Calculated properties

At the rev-vdW-DF2 level, CF3COOH on H-precovered Ru(0001) at one monolayer, H in fcc hollows (undissociated, 0.99 molecules/nm²) (remark: not checked against measurements; at best metastable, as a reacted form is lower in r2SCAN+rVV10) shows an E_ads (negative for stable adsorption) of -0.30 eV.

According to RPBE-D3//r2SCAN+rVV10, HexSH adsorbed on amorphous SiO2 with 4.1 Si-CH3 per nm² (coverage 0.69 per nm², intact) (remark: not checked against measurements; one small patch, and a learned potential made the glass) has an E_ads (negative for stable adsorption) of -0.65 eV.

According to rev-vdW-DF2, SiH3I/Cu(111) (remark: this method missed its lab check) has an adsorption energy (negative values indicate binding) of -0.65 eV and a ΔEf (vs. SiH4(g), HI(g), H2(g)) of -1.30 eV.

At the rev-vdW-DF2//r2SCAN+rVV10 level, Hf(NMe2)4 adsorbed on Ge(100)-(2×1), with one H on each dimer atom (undissociated, 0.78 molecules/nm²) (remark: not checked against measurements) shows an E_ads (negative for stable adsorption) of -0.60 eV.

At the rev-vdW-DF2//r2SCAN+rVV10 level, Ni(PF3)4 adsorbed on hydroxylated α-Al2O3(0001) with 15.3 × 10¹⁴ bridging OH per cm² (undissociated, 0.73 molecules/nm²) (remark: not checked against measurements) shows an E_ads (negative for stable adsorption) of -0.58 eV.

At the RPBE-D3//r2SCAN+rVV10 level, NH2 adsorbed at the bare (010) face of α-MoO3 (undissociated, 0.77 molecules/nm²) (remark: not checked against measurements) shows an E_ads (negative for stable adsorption) of -0.76 eV.

According to RPBE//rev-vdW-DF2, H2 adsorbed on Ir(111) precovered with 13.6 F per nm² (1.03 nm² cell) (remark: the same calculation in rev-vdW-DF2 missed its lab check on clean surfaces) has an adsorption energy (negative values indicate binding) of -0.48 eV.

According to RPA+rSE@PBEsol//r2SCAN+rVV10, HCl on hydroxylated wz-ZnO(10-10) (3.0 terminal OH, 3.0 bridging OH, 3.0 H2O per nm²) (undissociated, 0.75 molecules/nm²) (remark: not checked against measurements; at best metastable, as a reacted form is lower in r2SCAN+rVV10) has an E_ads (negative for stable adsorption) of -0.38 eV.

At the CCSD(T)-corrected RPA+rSE//r2SCAN+rVV10 level, HfCl4 on Si(100)-(2×1) with each dimer atom capped by a single Cl (undissociated, 0.85 molecules/nm²) (remark: not checked against measurements) shows an E_ads (negative for stable adsorption) of -0.34 eV.

According to optB88-vdW//rev-vdW-DF2, PF3 adsorbed on Al/Ni-terminated NiAl(110) (remark: the same calculation in rev-vdW-DF2 missed its lab check) has an adsorption energy (negative values indicate binding) of -1.01 eV and a ΔEf (vs. HF(g), PH3(g), H2(g)) of -2.55 eV.

At the r2SCAN+rVV10 level, hydroxylated bixbyite In2O3(111) (3.4 bridging OH per nm²) with adsorbed HCl (undissociated, 0.56 molecules/nm²) (remark: not checked against measurements; at best metastable, as a reacted form is lower in r2SCAN+rVV10) shows an E_ads (negative for stable adsorption) of -0.26 eV.

According to RPBE//rev-vdW-DF2, Al(Me-amd)(CH3)2 adsorption on the Al/Sc-terminated (111) surface of Al3Sc (Me-amd: N,N'-dimethylacetamidinate) (remark: the same calculation in rev-vdW-DF2 missed its lab check) has an adsorption energy (negative values indicate binding) of 0.33 eV and a formation energy (reference phases: Al(s), CH4(g), NH3(g), H2(g)) of 5.97 eV.

According to rev-vdW-DF2, O2 adsorbed on Mo/Si-terminated tetragonal MoSi2(110) (remark: this method missed its lab check; some starts fell apart, so it may be short-lived) has an adsorption energy (negative values indicate binding) of -2.80 eV and a reaction energy of formation from gaseous H2O and gaseous H2 of 2.05 eV.

According to optB88-vdW//rev-vdW-DF2, Si2H6 on the SiCl-modified CoSi2(111) slab (silicon termination, initial SiCl surface density 5.4 per nm²) (periodic surface cell of 1.12 square nanometres) (remark: the same calculation in rev-vdW-DF2 missed its lab check on clean surfaces) has an adsorption energy (negative values indicate binding) of -0.63 eV and a change in adsorption energy relative to the clean surface (positive = weaker binding) of -0.20 eV.

At the HSE06-D3//r2SCAN+rVV10 level, EtCOOH adsorbed on a free monolayer of MoS2 (undissociated, 0.72 molecules/nm²) (remark: not checked against measurements) shows an E_ads (negative for stable adsorption) of -0.48 eV.

According to RPBE//rev-vdW-DF2, SiF2 adsorbed on W(110) (remark: the same calculation in rev-vdW-DF2 missed its lab check) has an adsorption energy (negative values indicate binding) of -2.00 eV and a ΔEf (vs. HF(g), SiH4(g), H2(g)) of -2.89 eV.